{"compound": "AgSeO3", "space_group": "No. 11", "method": "HISS", "theoretical energy gap [eV]": 3.31}
{"compound": "rhenium molybdenum sulfide ReMoS4", "space_group": "No. 38", "method": "DFT-LDA", "remark": "doubtful: it includes the strain energy of another functional's geometry", "formation energy [eV/atom]": -0.78}
{"compound": "TlK2PO4", "space_group": "No. 44", "method": "GW (G₀W₀@r2SCAN)", "theoretical energy gap [eV]": 5.86}
{"compound": "SiGe", "space_group": "No. 4", "system": "[100] axis strained uniaxially by -3%", "method": "PET-MAD-S 1.6 (machine-learned potential)", "energy relative to the unstrained structure [meV/atom]": 9.160, "axial stress under uniaxial loading (tensile positive) [GPa]": -5.053}
{"compound": "TiCo2Al3", "space_group": "P4/mmm", "method": "OFR2", "formation energy [eV/atom]": -0.54}
{"compound": "VHg2 intermetallic", "space_group": "No. 139", "method": "rev-vdW-DF2", "DOS near EF (about ±0.4 eV) [states/eV per atom]": 0.772, "maximum spin magnetic moment on a single atom [Bohr magnetons]": 0.266}
{"compound": "AgCu2PS4", "space_group": "Pmn21", "method": "DFT (PBEsol)", "theoretical Eg (direct) [eV]": 1.236}
{"compound": "Si2STe3", "space_group": "No. 8", "method": "HISS", "theoretical Eg (direct) [eV]": 1.785}
{"compound": "ScTaO4", "space_group": "I-4m2", "system": "-0.75% uniaxial strain along [001]", "method": "PET-OMAD-S (machine-learned potential)", "remark": "without LO-TO splitting", "highest optical phonon frequency at Γ [cm^-1]": 669}
{"compound": "OsGaIn intermetallic", "space_group": "No. 107", "method": "DFT (PBEsol)", "atomic volume [Å³ per atom]": 16.1}
{"compound": "LaTaN2O", "space_group": "Ima2", "method": "r2SCAN meta-GGA", "K0 [GPa]": 198}
{"compound": "MoPt2", "space_group": "Fd-3m", "method": "r2SCAN-L", "formation energy [eV/atom]": 0.20}
{"compound": "SiSn", "space_group": "Pmma", "system": "at 2 GPa", "method": "DFT-LDA", "atomic volume [Å³ per atom]": 25.2}
{"compound": "LiLuPdSn intermetallic", "space_group": "No. 216", "method": "MACE-MPA-0 (machine-learned potential)", "remark": "without LO-TO splitting", "highest optical phonon frequency at Γ [cm^-1]": 381}
{"compound": "Al4In3P4As3", "space_group": "No. 160", "system": "pressurized to 3 GPa", "method": "PET-OMat-S (machine-learned potential)", "atomic volume [Å³ per atom]": 23.3}
{"compound": "magnesium silver gallium selenide Mg2AgGaSe4", "space_group": "No. 121", "method": "r2SCAN meta-GGA", "conduction-band effective mass [mₑ]": 0.17}
{"compound": "aluminum niobate", "space_group": "No. 119", "method": "LAK", "remark": "doubtful", "conduction-band effective mass [mₑ]": 0.63}
{"compound": "GaCdSbS", "space_group": "No. 160", "system": "-2.4% (11-20) biaxial strain", "method": "DFT (PBEsol)", "atomic volume [Å³ per atom]": 25.8}
{"compound": "Zr2MoSe3Te3", "space_group": "No. 8", "method": "r2SCAN+rVV10", "remark": "not the ground state", "magnetic moment [μB/atom]": 0.25}
{"compound": "Hf2ZrAl intermetallic", "space_group": "No. 123", "method": "SCAN", "atomic volume [Å³ per atom]": 20.0}
{"compound": "Ta2Si", "space_group": "P-3m1", "method": "mBEEF", "atomic volume [Å³ per atom]": 16.9}
{"compound": "Hf4InAl intermetallic", "space_group": "No. 187", "method": "r2SCAN meta-GGA", "formation energy [eV/atom]": -0.23}
{"compound": "iron aluminum silicide Fe2AlSi", "space_group": "No. 123", "method": "HSE06 hybrid DFT", "DOS near EF (about ±0.4 eV) [states/eV per atom]": 0.310}
{"compound": "AgBrCl", "space_group": "No. 10", "method": "rev-vdW-DF2", "DOS near EF (about ±0.4 eV) [states/eV per atom]": 0.670}